Calculated properties

At the r2SCAN level, a dilute Fe solute in WCo7 (P-6m2) (remark: it replaces W) shows a ΔH_sol at saturation of -0.49 eV, a change in volume on solute incorporation of -1.2 Å³ per solute atom and a magnetic moment of the solute atom of 2.9 μ_B.
According to r²SCAN with HSE06 band edges, interstitial Te in Zn3TeS2 (Cc) (in the growth that favours it most) has a formation energy ΔE_f with the Fermi level at the center of the bandgap of 3.22 eV.
At the r²SCAN+rVV10 level, the (010) surface of Cs2Li3I5 (C2/m) (ending in Cs2Li3I5 over Cs2Li3I5, from the bulk band edges) shows an ionization energy of 5.80 eV.
According to r2SCAN, the (0001) face of Ag6PtF12 (R-3) (3 F termination above 3 F and 3 Ag) has a surface relaxation Δz of the outer F atoms (relative to the slab center, outward positive) of -0.10 Å.
According to r2SCAN, the (0001) surface of Ti3Fe2Ga3 (P-62m) (ending in 3 Ti over Fe2Ga3) has a WF of 3.18 eV.
At the r2SCAN level, a dilute Bi solute in HfAl4C4 (P-3m1) (remark: it replaces Al; with a chemical potential of -0.39 eV for the replaced atom) shows a heat of solution ΔH_sol from the pure element of 3.80 eV.
At the r2SCAN level, a random alloy of Ba2Ir0.467Sn0.533O4 (I4/mmm) shows a mixing energy of 0.8 meV atom⁻¹, a mixing enthalpy interaction parameter of 0.023 eV per shared site, a net spin magnetic moment per atom of 0.07 Bohr magnetons per atom, a volumetric mass density of 7.30 g/cm^3 and a relative excess volume V^E/V_Vegard of 0.3 %.
According to r²SCAN+rVV10 with HSE06 band edges, F_{Se} in CaGa2Se4 (I422) (in the growth that favours it most) (remark: further charges may be stable) has a formation energy ΔE_f with the Fermi level at the center of the bandgap of 1.85 eV.
According to r²SCAN+rVV10, Re2Se3S (P-1) has a single-layer electron affinity of 4.16 eV, a layer thickness between outermost atomic planes of 3.45 Å, a strain ε of the layer when freed from the bulk of 0.0 %, a centre-to-centre layer separation in the crystal of 6.35 Å and a shortest distance between atoms in adjacent layers of 3.60 Å.
At the r²SCAN+rVV10 with HSE06 band edges level, W_{Nb} in LiNbCl6 (R-3) (remark: The perfect crystal gains by a distortion that a defect or a carrier set off in another calculation, so it is probably unstable at 0 K, and these numbers are for the undistorted form) shows a number of unpaired electrons per defect of charge +1 of 0.00, a number of unpaired electrons per defect of charge 0 of 1 and a number of unpaired electrons per defect of charge -1 of 2.
At the r2SCAN level, the (100) face of La4V5Si4O22 (C2/m) (LaO2 termination above O) shows a WF of 3.49 eV.
According to r²SCAN+rVV10 with HSE06 band edges, Se vacancy in Ag2BeSnSe4 (I-42m) (in the growth that favours it most) (remark: further charges may be stable) has a formation energy ΔE_f with the Fermi level at the center of the bandgap of 0.97 eV.